Computed values

Within r²SCAN ΔSCF on HSE06 geometries, a Si atom (bonded to 1 O at 1.66 Å, 1 S at 2.12 Å and 2 Si at 2.34 to 2.35 Å; bonded to the added S; 1.2 Å into the Si from the interface) at a regular Si-Si bond with added S (charge 0; 0.9 Å into the Si from the interface) in a stack of model of the nitrided Si(001)–SiO2 interface (remark: atoms' shifts narrowly missed their lab check; one small model of the interface; the frozen core made Si's shifts 12% too large in test molecules) is found to have a Si 2p core-level binding-energy shift ΔEB from the average peak position inside the pristine silicon of 1.50 eV.